Calculated properties

With PBEsol on HSE06 geometries, we obtain for W on Hf's site next to a vacancy of Hf in monoclinic HfO2 (P21/c) (charge -3, spin 1/2, about C1 symmetry, nucleus: Hf with 7 O at 2.06 to 2.25 Å, 3.48 Å from the atom with the most spin) a spin density integrated over the atom's Voronoi cell of 0.006 electrons.
Calculations on Fe_Hf in ordered Hf0.5Zr0.5O2 (Pc) (polar orthorhombic phase, Hf and Zr in alternate (001) planes, charge +1, spin 5/2, about C1 symmetry, nucleus: Fe with 6 O at 1.86 to 2.16 Å, part of the defect and with the most spin) with HSE06 (remark: a lower, rearranged state exists) yield a spin density integrated over the atom's Voronoi cell of 3.689 electrons, a s contribution to the site's PAW-sphere spin magnetisation of 0.021 electrons, a p-projected spin magnetization within the atom's PAW sphere of 0.027 electrons and an integrated d spin density inside the atomic PAW sphere of 3.606 electrons.
With HSE06, we obtain for F_C–Sc_Si in 4H-carborundum (4H polytype, charge +1, spin 1/2, on the hexagonal site of C and the quasi-cubic site of Si, about Cs symmetry, nucleus: Sc with 4 C at 2.08 to 2.94 Å and 1 F at 2.12 Å, part of the defect, 3.0 Å from the atom with the most spin) a spin density integrated over the atom's Voronoi cell of 0.098 electrons, a s contribution to the site's PAW-sphere spin magnetisation of 0.006 electrons, a p-projected spin magnetization within the atom's PAW sphere of 0.011 electrons and an integrated d spin density inside the atomic PAW sphere of 0.049 electrons.